First-principles data

1. silicon, N_{i}-O_{i} pair: HSE06 (+/-) charge transition level above the VBM 1.06 eV, (+/-) charge transition level below the CBM 0.08 eV
2. ordered Hf0.5Zr0.5O2 (Pc), F_{O}-Ga_{Hf} pair, atomically ordered alloy: HSE06 (remark: the host may rearrange around F_O–Ga_Hf(-2)) (0/2-) charge transition level above the VBM 4.98 eV, (0/2-) charge transition level below the CBM 0.60 eV
3. Cu2ZnSiTe2S2 (C2), Li on Zn's site: r2SCAN with HSE06 band edges acceptor ionization energy (0/-) 0.08 eV, (0/-) charge transition level below the CBM 1.70 eV
4. cubic scandium oxide, F_{O} defect: PBE0 (+/0) charge transition level above the VBM 5.67 eV, acceptor ionization energy (0/-) 5.77 eV